DFT results

CaNiO8Pt3 (space group R-3m, no. 166) was studied in r2SCAN+U, where its B/G equals 1.81, its v_l equals 4.43 km/s, its speed of sound (transverse waves) equals 2.49 km/s, its average sound velocity equals 2.78 km/s, its Debye temperature θ_D equals 345 K and its minimum phonon thermal conductivity equals 0.91 W m-1 K-1.

C10H10BrNS (space group P-1, no. 2) was studied in r2SCAN+rVV10, where its B/G equals 2.67, its v_l equals 3.27 km/s, its speed of sound (transverse waves) equals 1.63 km/s, its average sound velocity equals 1.83 km/s, its Debye temperature θ_D equals 248 K and its minimum phonon thermal conductivity equals 0.75 W m-1 K-1.

Within r2SCAN, AlCa2LaN (space group P4/mmm, no. 123) (remark: metallic, and in good metals electrons carry most of the heat) is found to have a B/G of 1.56, a v_l of 5.57 km/s, a speed of sound (transverse waves) of 3.27 km/s, an average sound velocity of 3.63 km/s, a Debye temperature θ_D of 372 K and a minimum phonon thermal conductivity of 0.80 W m-1 K-1.

Within r2SCAN+rVV10, C9H8N4 (space group P42/n) is found to have a B/G of 2.55, a v_l of 3.59 km/s, a speed of sound (transverse waves) of 1.82 km/s, an average sound velocity of 2.04 km/s, a Debye temperature θ_D of 277 K and a minimum phonon thermal conductivity of 0.83 W m-1 K-1.

Within r2SCAN, Fe6GeY12 (space group Im-3, no. 204) (remark: metallic, and in good metals electrons carry most of the heat) is found to have a B/G of 2.28, a v_l of 4.07 km/s, a speed of sound (transverse waves) of 2.14 km/s, an average sound velocity of 2.39 km/s, a Debye temperature θ_D of 245 K and a minimum phonon thermal conductivity of 0.55 W m-1 K-1.

Within r2SCAN+rVV10, C2H5NaO6P2Zn (space group P21/c, no. 14) is found to have a B/G of 1.67, a v_l of 5.04 km/s, a speed of sound (transverse waves) of 2.91 km/s, an average sound velocity of 3.23 km/s, a Debye temperature θ_D of 439 K and a minimum phonon thermal conductivity of 1.3 W m-1 K-1.

AlAu3La4 (space group Pmm2, no. 25) was studied in r2SCAN (remark: metallic, and in good metals electrons carry most of the heat), where its B/G equals 4.41, its v_l equals 3.04 km/s, its speed of sound (transverse waves) equals 1.27 km/s, its average sound velocity equals 1.44 km/s, its Debye temperature θ_D equals 141 K and its minimum phonon thermal conductivity equals 0.34 W m-1 K-1.

Cs2GaLi3O4 (space group Ibam, no. 72) was studied in r2SCAN, where its B/G equals 1.85, its v_l equals 4.35 km/s, its speed of sound (transverse waves) equals 2.44 km/s, its average sound velocity equals 2.71 km/s, its Debye temperature θ_D equals 328 K and its minimum phonon thermal conductivity equals 0.85 W m-1 K-1.

Within r2SCAN, Ba2Ru4Ge3As (space group Amm2) (remark: metallic, and in good metals electrons carry most of the heat) is found to have a B/G of 1.42, a v_l of 4.19 km/s, a speed of sound (transverse waves) of 2.52 km/s, an average sound velocity of 2.79 km/s, a Debye temperature θ_D of 300 K and a minimum phonon thermal conductivity of 0.67 W m-1 K-1.

Ni21Zn2B6 (space group Fm-3m) was studied in r2SCAN (remark: metallic, and in good metals electrons carry most of the heat), where its B/G equals 2.53, its v_l equals 6.50 km/s, its speed of sound (transverse waves) equals 3.31 km/s, its average sound velocity equals 3.71 km/s, its Debye temperature θ_D equals 519 K and its minimum phonon thermal conductivity equals 1.6 W m-1 K-1.

Rh4RuY5 (space group P4/mmm, no. 123) was studied in r2SCAN (remark: metallic, and in good metals electrons carry most of the heat), where its B/G equals 2.73, its v_l equals 4.68 km/s, its speed of sound (transverse waves) equals 2.32 km/s, its average sound velocity equals 2.60 km/s, its Debye temperature θ_D equals 286 K and its minimum phonon thermal conductivity equals 0.71 W m-1 K-1.

spinel CoNi2S4 was studied in r2SCAN (remark: metallic, and in good metals electrons carry most of the heat), where its B/G equals 1.97, its v_l equals 5.59 km/s, its speed of sound (transverse waves) equals 3.08 km/s, its average sound velocity equals 3.43 km/s, its Debye temperature θ_D equals 411 K and its minimum phonon thermal conductivity equals 1.1 W m-1 K-1.